First-principles data

DFT-HSE06 predicts that CsRbNa2H4 [Cmc21] has a calculated energy gap of 3.72 eV.

DD-r²SCANH gives trigonal NaLiSO<sub>4</sub> a calculated energy gap of 10.66 eV.

DFT-HSE06 gives Na<sub>3</sub>InBr<sub>6</sub> [P-31c, no. 163] a calculated energy gap of 4.12 eV.

DFT-HSE06 predicts that Th<sub>3</sub>Pt<sub>3</sub>Bi<sub>4</sub> [I-43d, no. 220] has a calculated energy gap of 1.09 eV.